Calculated properties

| Compound | System | Method | Remark | Result |
|---|---|---|---|---|
| ZrO2 in the polar orthorhombic Pca2_1 structure doped with Si at 3.12% of cation sites and containing uncompensated O vacancies at 3.12% of O sites | stress-free, one quasi-random Zr31SiO62 cell | DFT (LDA) | not checked against measurements | one third of the trace of the static dielectric tensor at fixed strain 25.3; orientationally averaged ε∞ 6.27; static dielectric constant along the long a axis at fixed strain 21.6; clamped static relative permittivity along b 26.7; ε33^S (static, polar axis c) 27.5 |
| monoclinic (P21/c) Hf0.5Zr0.5O2 with Y on 6.25% of the cation sites and F on 3.12% of the anion sites | stress-free, one quasi-random Hf15Zr15Y2O62F2 cell | r²SCAN+rVV10 | - | one third of the trace of the static dielectric tensor at fixed strain 18.1; lowest eigenvalue of the clamped static dielectric tensor 15.2; intermediate principal value of the clamped static dielectric tensor 18.8; ε_max^S (static, largest principal value) 20.3 |
| Ca-alloyed SrZrO3 perovskite with 4 Ca on the Sr sublattice per 8 formula units | one quasi-random cell, stress-free, space group Pm, pseudocubic axes a ≤ b ≤ c, single domain at 0 K and fixed strain | DFT-PBEsol | the same calculation in r2SCAN+rVV10 missed its lab check; the perovskite cell's tilts and polarity may come from its cation order; the cell is polar, so this may be a frozen ferroelectric's response | mean static relative permittivity 39.3; static dielectric constant ε0 in the a direction 49.4; εb(0) 37.1; static permittivity εc 31.3 |
| Ga-doped rutile TiO2 with 2 Ga replacing Ti and 1 O vacancy per 8 formula units | lowest arrangement found, (110) film at +2% biaxial strain, space group P1, the ideal rutile cell's axes a ≤ b, single domain at 0 K and fixed strain | r²SCAN+rVV10 with PBEsol's Born charges and ε∞ | this method missed its lab check; for one orientation of the dopants; the cell is polar, so this may be a frozen ferroelectric's response; undoped rutile TiO2 comes out much too soft | mean static relative permittivity 56.3; static εr perpendicular to the film surface 52.9; static dielectric constant ε0 in the a direction 43.9; εb(0) 57.6; static permittivity εc 67.5 |
| perovskite SrTiO3 supercell of 4 formula units with 1 Ti replaced by Y and another 1 by Ta | lowest arrangement found, stress-free, space group P1, pseudocubic axes a ≤ b ≤ c, single domain at 0 K and fixed strain | DFT-PBEsol | the same calculation in r2SCAN+rVV10 missed its lab check; the cell is polar, so this may be a frozen ferroelectric's response; omits the quantum motion that keeps real SrTiO3 non-polar | mean static relative permittivity 47.9; static dielectric constant ε0 in the a direction 77.0; εb(0) 33.2; static permittivity εc 33.6 |
| tetragonal (P42/nmc) HfO2 with Fe on 6.25% of the cation sites and compensating vacancies on 1.56% of the O sites | stress-free, one quasi-random Hf30Fe2O63 cell | DFT-HSE06 | the same calculation in r2SCAN+rVV10 missed its lab check; the tetragonal cell is distorted, and is tetragonal only on average | one third of the trace of the static dielectric tensor at fixed strain 29.7; lowest eigenvalue of the clamped static dielectric tensor 19.2; intermediate principal value of the clamped static dielectric tensor 28.3; ε_max^S (static, largest principal value) 41.6 |
| polar orthorhombic (Pca21) ZrO2 with Ti on 6.25% of the cation sites | stress-free, one quasi-random Zr30Ti2O64 cell | r²SCAN+rVV10 | - | one third of the trace of the static dielectric tensor at fixed strain 27.7; static dielectric constant along the long a axis at fixed strain 22.9; clamped static relative permittivity along b 29.9; ε33^S (static, polar axis c) 30.3 |
| polar orthorhombic (Pca21) ZrO2 with La on 12.5% of the cation sites and compensating vacancies on 3.12% of the O sites, with the dopants filling adjacent cation planes in turn, normal to the polar phase's b axis | stress-free, Zr28La4O62 cell | DFT (LDA) | linear only in small fields | one third of the trace of the static dielectric tensor at fixed strain 31.4; static dielectric constant along the long a axis at fixed strain 25.5; clamped static relative permittivity along b 27.2; ε33^S (static, polar axis c) 41.6 |
| monoclinic HfO2 of space group P21/c doped with Gd (3.12% of cation sites) and Sc (3.12% of cation sites), compensated by vacancies on 1.56% of O sites | stress-free, one quasi-random Hf30GdScO63 cell | DFT (LDA) | - | one third of the trace of the static dielectric tensor at fixed strain 17.3; lowest eigenvalue of the clamped static dielectric tensor 14.4; intermediate principal value of the clamped static dielectric tensor 17.9; ε_max^S (static, largest principal value) 19.6 |
| tetragonal (P42/nmc) Hf0.5Zr0.5O2 with Ba on 3.12% of the cation sites and compensating vacancies on 1.56% of the O sites | stress-free, one quasi-random Zr16Hf15BaO63 cell | DFT-r2SCAN | the same calculation in r2SCAN+rVV10 missed its lab check; the tetragonal cell is distorted, and is tetragonal only on average | one third of the trace of the static dielectric tensor at fixed strain 33.1; lowest eigenvalue of the clamped static dielectric tensor 25.6; intermediate principal value of the clamped static dielectric tensor 34.2; ε_max^S (static, largest principal value) 39.4 |
| Sc-doped m-Hf0.5Zr0.5O2 (P21/c), 12.5 cat% Sc, with 3.12% compensating O vacancies | clamped to the polar phase's (001) plane at 0% biaxial strain, in its own lowest orientation, one quasi-random Hf14Zr14Sc4O62 cell | DFT-PBEsol | not checked against measurements | one third of the trace of the static dielectric tensor at fixed strain 18.6; clamped static out-of-plane κ for the long axis along the film normal and the 2-fold axis in the film plane 16.3; orientationally averaged ε∞ 5.04; lowest eigenvalue of the clamped static dielectric tensor 15.9; intermediate principal value of the clamped static dielectric tensor 19.8; ε_max^S (static, largest principal value) 20.0 |
| monoclinic Hf0.5Zr0.5O2 of space group P21/c doped with La (6.25% of cation sites) and Ti (3.12% of cation sites), compensated by vacancies on 1.56% of O sites | stress-free, one quasi-random Zr15Hf14La2TiO63 cell | r²SCAN+rVV10 | - | one third of the trace of the static dielectric tensor at fixed strain 19.6; lowest eigenvalue of the clamped static dielectric tensor 16.5; intermediate principal value of the clamped static dielectric tensor 20.2; ε_max^S (static, largest principal value) 21.9 |
| rutile-type TiO2 with 1 Sc and 1 Ta substituted on the Ti sublattice per 8-formula-unit cell | lowest arrangement found, stress-free, space group Cm, the ideal rutile cell's axes a ≤ b, single domain at 0 K and fixed strain | DFT (LDA) | the same calculation in r2SCAN+rVV10 missed its lab check; functionals give different space groups; the cell is polar, so this may be a frozen ferroelectric's response; undoped rutile TiO2 comes out much too soft | mean static relative permittivity 180; static dielectric constant ε0 in the a direction 212; εb(0) 212; static permittivity εc 118 |
| monoclinic (P21/c) ZrO2 with S on 3.12% of the anion sites | stress-free, Zr32O62S2 cell | DFT-r2SCAN | - | one third of the trace of the static dielectric tensor at fixed strain 21.6; lowest eigenvalue of the clamped static dielectric tensor 17.7; intermediate principal value of the clamped static dielectric tensor 22.7; ε_max^S (static, largest principal value) 24.5 |
| B-doped rutile TiO2 with 2 B replacing Ti and 1 O vacancy per 12 formula units | lowest arrangement found, stress-free, space group P1, the ideal rutile cell's axes a ≤ b, single domain at 0 K and fixed strain | r²SCAN+rVV10 with PBEsol's Born charges and ε∞ | this method missed its lab check; the rutile cell is partly reconstructed; the rutile cell can't hold a distortion that may lower it; the cell is polar, so this may be a frozen ferroelectric's response; undoped rutile TiO2 comes out much too soft | mean static relative permittivity 70.5; static dielectric constant ε0 in the a direction 61.5; εb(0) 74.2; static permittivity εc 75.7 |
| t-phase HfO2 (P42/nmc) with 18.8% Nd (cation-site basis) and 4.69% compensating O vacancies (O-site basis) | stress-free, one quasi-random Hf26Nd6O61 cell | DFT-HSE06 | the same calculation in r2SCAN+rVV10 missed its lab check; the tetragonal cell is distorted, and is tetragonal only on average; nearer to cubic than to tetragonal | one third of the trace of the static dielectric tensor at fixed strain 27.6; lowest eigenvalue of the clamped static dielectric tensor 24.7; intermediate principal value of the clamped static dielectric tensor 26.7; ε_max^S (static, largest principal value) 31.2 |